Calculated properties

Formula & Space group & Case & Method & Remark & Result \\
\hline
monoclinic HfO$_{2}$ & P2$_{1}$/c & lanthanum-indium pair (La$_\text{Hf}$–In$_\text{Hf}$), charge -1, spin 1/2, about C1 symmetry, nucleus: O with 3 Hf at 2.05 to 2.13 Å, 2.74 Å from the atom with the most spin & DD-PBE0 on HSE06 geometries & this charge is never the stable one & ¹⁷O Fermi contact term -4.10 MHz; uniaxial hyperfine constant b of the oxygen-17 nucleus (A∥ = a + 2b) -3.53 MHz; ¹⁷O quadrupole coupling constant 0.69 MHz; spin density integrated over the atom's Voronoi cell 0.019 electrons \\
α-Al$_{2}$O$_{3}$ & - & palladium at the aluminum position, charge 0, spin 1/2, about C1 symmetry, nucleus: O with 3 Al at 1.83 to 1.97 Å and 1 Pd at 1.98 Å, 1.98 Å from the atom with the most spin & DD-PBE0 on HSE06 geometries & - & ¹⁷O Fermi contact term -13.3 MHz; uniaxial hyperfine constant b of the oxygen-17 nucleus (A∥ = a + 2b) -3.37 MHz; ¹⁷O quadrupole coupling constant -4.77 MHz; spin density integrated over the atom's Voronoi cell 0.013 electrons \\
monoclinic ZrO$_{2}$ & - & iridium at the zirconium position, charge 0, spin 1/2, about C1 symmetry, nucleus: O with 1 Ir at 2.07 Å and 3 Zr at 2.19 to 2.32 Å, 2.07 Å from the atom with the most spin & r²SCAN on HSE06 geometries & in a test radical the isotropic part was over 25% off the all-electron value & ¹⁷O Fermi contact term -14.1 MHz; uniaxial hyperfine constant b of the oxygen-17 nucleus (A∥ = a + 2b) -8.99 MHz \\